Simulation summary

Crystal; Symmetry; System; Functional; Remark; Result
O interstitial in 1:3:2 (In:Ga:Zn) amorphous In-Ga-Zn oxide; -; at a site where it rests at charge 0 as a peroxide ion, with O bonded to Ga at 1.94 Å, Ga at 2.12 Å, and O bonded to Zn at 2.02 Å, Ga at 2.16 Å, Zn at 2.19 Å; r2SCAN; "a learned potential made the glass; not checked against measurements, and a related check on crystals missed; a single hole may be bound too weakly; one site in one model; a lower form of another sort isn't counted"; U_eff -0.02 eV
NH3 adsorbate on Ru(0001) with a preadsorbed Me-amd density of 1.9 nm⁻²; -; 1.59 nm² cell, Me-amd: N,N'-dimethylacetamidinate; rev-vdW-DF2; this method missed its lab check on clean surfaces; adsorption energy, with more negative values meaning stronger binding -0.94 eV
In1 P1; F-43m; ordered B-for-In substitution (1 per 8 In sites), neutral In7BP8 cell of symmetry F-43m, in tension along [111], other stresses relaxed; r2SCAN; the structure may change to another form before the highest stress; "B-P bond length (most elongated bond of this type) under a tensile strain of 5.3% 2.987 Å; B-P bond length (most elongated bond of this type) under a tensile strain of 7.8% 3.279 Å; B-P bond length (most elongated bond of this type) under a tensile strain of 10.3% 3.468 Å; B-P bond length (most elongated bond of this type) under a tensile strain of 12.8% 3.655 Å; B-P bond length (most elongated bond of this type) under a tensile strain of 15.3% 3.818 Å; B-P bond length (most elongated bond of this type) under a tensile strain of 17.8% 3.939 Å"
bare GaN(10-10); -; etch step NF3(g) → 3 F (each on 1 Ga) + N (on 1 N), which frees N2, with the surface's Ga-N formed, and Ga-N and Ga-N parted (NF3 breaking its N-F bond), 0.99 nm² cell; r2SCAN+rVV10; -; change in surface-normal dipole per cell with products adsorbed vs. the pre-reaction surface (outward positive) -0.93 e Å
W diffusion along the coincidence interface of Mo(110) with Si-terminated 3C-SiC(111); -; matched at 6:5 surface cells, rotated by 19.5°, SiC strained by 2.3% and 0.2%; RPBE; "the same calculation in r2SCAN missed its lab check; an idealized interface; may depend on the cell's width"; "activation energy Q for diffusion parallel to [-111], incl. any defect formation 3.20 eV; activation energy Q for diffusion parallel to [1-12], incl. any defect formation 3.21 eV; activation energy difference relative to bulk diffusion, along the easiest direction -1.01 eV; activation enthalpy of s·δ·D_gb relative to volume diffusion, lowest-energy direction -1.01 eV"
a-Si3N4 whose surface holds 4.3 F and 4.3 NH per nm²; -; "surface Si atom (bonded to 4 N, and to N of the adsorbate; 1.5 Å below the adsorbate-free surface's top heavy atom) beside intact adsorbed NH3, coverage 0.86 per nm²"; r2SCAN+rVV10; "one small patch, and a learned potential made the glass; the surface is metastable, as it has a lower form"; "shortest Si–N bond length 1.74 Å; longest Si–N bond length 1.87 Å; Si–N(ads) bond length 2.01 Å"
tetragonal Al3 Ru2; I4/mmm; potassium diffusing by the vacancy mechanism, on Al's site, paired with a vacancy of Al; optB86b-vdW on r2SCAN geometries; not checked against measurements; vacancy–solute binding energy, positive for attraction 0.98 eV
Sn–O bond cleavage in Sn(OH)3-OSn(OH)3 (a cluster model of SnO2) by F⁻ in aqueous solution; -; 4 further explicit waters, etchant at 1 mol/L, a path on which the metal first binds the new group; ωB97M-V/SMD//B3LYP-D4; "this method missed its lab check; the change with temperature is unreliable; the metal has fewer neighbors than in many solids, so may react far more easily than its film; the metal may hold too few waters; ωB97M-V's barriers on metals are below measured ones; forms with a further bridge, which can be much lower, were left out"; "overall free-energy barrier ΔG‡ (80 °C, largest climb from the reactants or any earlier minimum) 56.8 kJ/mol; log10 of the Eyring rate constant per bond (s⁻¹) at 80 °C and 1 M etchant 4.5"
tetragonal N1 W2; I41/amd; free-standing (100) nanofilm (thickness 0.21 nm), 1 atomic layer, 300 K, current along [001]; PBEsol on rescaled r2SCAN geometries; not checked against measurements; "width-normalized ballistic conductance 2.71 G₀/nm; Sharvin conductance per unit area 0.980 ×10¹⁵ S/m²; ballistic conductance per unit area normalised by its bulk value 1.32; (σ/τ)/(σ/τ)_bulk at equal constant τ 1.08; fraction of the ballistic conductance carried by the more conductive spin channel 50 %"
AlI* dissociation to Al* + I* on Cl-precovered (7.8 nm⁻²) Al/Ir-terminated IrAl(110); -; 1.02 nm² cell; RPBE//rev-vdW-DF2; "this method puts whole depositions too far uphill; the layer rearranges into a higher form than its reference, and a lower one may exist; the surface itself rearranges; an adsorbed state may be short-lived"; reaction energy for separately adsorbed reactants and products 3.91 eV
pristine Nb(110); -; ordered monolayer of the thiol C18H38S (R-SH → RS* + ½ H2, R = octadecyl), 3.72 molecules per nm², 2 per cell; r2SCAN+rVV10 on rev-vdW-DF2 geometries; not checked against measurements; "ΔE_rxn per molecule (vs uncoated surface + gas, negative if favourable) -4.40 eV; bare-substrate work function 4.68 eV"
monoclinic HfO2; -; scandium-copper pair (Sc_Hf–Cu_i), charge -1, spin 1/2, about C1 symmetry, nucleus: Hf with 7 O at 2.08 to 2.26 Å and 1 Cu at 2.68 Å, 2.68 Å from the atom with the most spin; r2SCAN on HSE06 geometries; this charge is never the stable one; ∫(ρ↑ − ρ↓) dV over the atom's Voronoi cell 0.093 electrons
additional O atom in a-W39Si23N38; -; in one cell, at the most stable site, with nearby atoms Si 1.69, Si 1.70, W 2.31 Å away; r2SCAN; "a most stable site has a host atom moved to another place, and a lower one may have been missed; a learned potential made the glass"; "AIM charge of O -1.61 e; approximate partial volume of O 11.4 Å^3; displacement of the most displaced host atom (N) 2.64 Å"
a-In–Ga–Zn–O with cation ratio In:Ga:Zn = 3:1:2; -; "O atom (of a hydroxyl; neighbours Ga at 1.92 Å (which has 4 O), Zn at 2.21 Å (3 O), In at 2.23 Å (6 O); H at 1.007 Å; 1.01 Å from the defect) at interstitial H (charge -1; as a hydroxyl; nearest metals Ga at 2.3 Å, Zn at 2.6 Å, In at 2.7 Å, Ga at 2.8 Å and In at 2.8 Å)"; r2SCAN ΔSCF; "a learned potential made the glass; it may ionize in a larger cell; metals trap two of the electrons, and in HSE06 such forms are almost never as stable as charge +1; without the cell's charged background, about 0.2 eV higher per unit of positive charge"; XPS chemical shift ΔE_b of the O 1s level relative to its mean in the defect-free film 1.75 eV
an isolated pair of neutral Re and Ir atoms; -; lowest electronic state found, head-on collision, by centre-of-mass energy; scalar-relativistic MP2; "not checked against measurements; lacks spin-orbit coupling, which matters here; far from CCSD(T), as second order isn't enough"; "turning-point distance for a collision energy of 1 eV 1.718 Å; turning-point distance for a collision energy of 3 eV 1.678 Å; turning-point distance for a collision energy of 10 eV 1.583 Å"
NiAl; Pm-3m; under a constant hydrostatic pressure of 4 GPa, in shear on (110) along [001], other stresses relaxed, stress and strain counted from the hydrostatic state; r2SCAN; past the first instability in r2SCAN; "shortest Ni–Al bond length at peak stress among bonds present in the unstrained crystal 2.33 Å; length of the longest original Ni–Al bond at the stress maximum 2.85 Å; shortest interatomic distance d(Ni–Ni) at the highest stress for pairs that were neighbours before straining 2.71 Å; maximum Ni-Ni distance at maximum stress among pairs that are neighbors at zero strain 3.00 Å; shortest interatomic distance d(Al–Al) at the highest stress for pairs that were neighbours before straining 2.71 Å; maximum Al-Al distance at maximum stress among pairs that are neighbors at zero strain 3.00 Å"
A-La2O3; -; fluorine-vacancy pair (F_O–V_O), charge -2, spin 3/2, on the O site with 6 La at a mean 2.73 Å and the O site with 4 La at a mean 2.39 Å, about Cs symmetry, nucleus: O with 4 La at 2.30 to 2.48 Å, 4.63 Å from the atom with the most spin; HSE06; the ground state is unsure; "isotropic ¹⁷O HFCC -1.22 MHz; ¹⁷O dipolar hyperfine coupling T (A∥ = a_iso + 2T) 1.08 MHz; electric quadrupole interaction constant eQV_zz/h of O-17 -1.27 MHz; asymmetry parameter of the electric-field-gradient (EFG) tensor 0.83; ∫(ρ↑ − ρ↓) dV over the atom's Voronoi cell 0.122 electrons; s-projected spin magnetization within the atom's PAW sphere 0.001 electrons"
Ga-site vacancy close to the SiO2/GaN(1-100) interface; -; 1.5 Å into the GaN from interface 2, at a site bonded to 4 N; TASK; "one site in one model; the same calculation in HSE06 missed its lab check"; "trap energy E_T − E_V for the 0/-1 transition, with respect to the GaN valence band 0.75 eV; trap energy E_T − E_V for the -1/-2 transition, with respect to the GaN valence band 1.23 eV"
amorphous oxide of In and Ga in the atomic ratio 1:2; -; "O atom (bonded to 2 In and 1 Ga; 2.86 Å from the defect) at interstitial H (charge -1; as H on metal; nearest metals Ga at 1.7 Å, In at 1.9 Å, In at 2.4 Å, Ga at 2.9 Å and Ga at 3.4 Å)"; LAK on r2SCAN geometries; "such values missed their lab check; a learned potential made the glass; usually not the lowest form at this charge"; ¹⁷O quadrupolar coupling constant C_Q 4.65 MHz
amorphous Ru50W50; -; melt-quenched, atoms at rest; PBEsol + Kubo-Greenwood; "the same calculation in r2SCAN missed its lab check on glasses; a learned potential made the glass"; ρ(T → 0) 115 micro-ohm cm
the first transition state in the aqueous cleavage of the Ge-O bond of Ge(OH)3-OGe(OH)3 (a cluster model of GeO2) by water; -; "6 further explicit waters, in pure water, associative path; at this point: Ge-O forms"; B3LYP-D4/C-PCM; -; "Ge-O bond distance (bond to the leaving group) 1.791 Å; magnitude of the imaginary wavenumber 107 cm-1; length of the forming Ge–O bond 2.415 Å; angle between the forming bond and the leaving-group bond 84 deg"
the reaction Al(CH3)3* → Al(CH3)2* + CH3* on Mo(110) precovered with 5.3 Cl per nm²; -; 1.12 nm² cell; harmonic transition-state theory on optB88-vdW//rev-vdW-DF2; "the same calculation in rev-vdW-DF2 missed its lab check on clean surfaces' barriers; an adsorbed state may be short-lived; the layer rearranges into a higher form than its reference, and a lower one may exist; may be too fast, as any rise to the separated fragments isn't counted"; "log10(k_f/s⁻¹) at 200 °C 12.2; log10(k_f/s⁻¹) at 300 °C 12.5; log10(k_f/s⁻¹) at 400 °C 12.7"
V_Mo in the near-interface region of amorphous SiO2 on a MoS2 monolayer; -; 3.1 Å into the monolayer MoS2 from interface 2, at a site bonded to 6 S; HSE06+D3(BJ); "one site in one model; includes a wider rearrangement of the stack; the carrier is trapped on other atoms nearby; not converged with the cell's size; this method missed its lab check"; "0/-1 trap level above the valence band edge of amorphous SiO2 3.60 eV; (0/-1) charge transition level below the CBM of amorphous SiO2 3.87 eV"
a-In–Ga–Zn–O with cation ratio In:Ga:Zn = 1:2:1; -; "O atom (bonded to 2 In, 1 Ga and 1 Zn; 2.96 Å from the defect) at an O vacancy with one H 3.9 Å away (charge -1; as H on metal; the missing O was bonded to 1 In and 2 Ga; the metals nearest to the vacant site are In at 1.4 Å, Ga at 1.7 Å, Zn at 2.2 Å, Ga at 2.8 Å and Zn at 3.6 Å)"; HSE06 on r2SCAN geometries; "such values missed their lab check; a learned potential made the glass; metals trap two of the electrons, and in HSE06 such forms are almost never as stable as charge +1; the sign means little, as η is near 1"; ¹⁷O quadrupolar coupling constant C_Q -2.51 MHz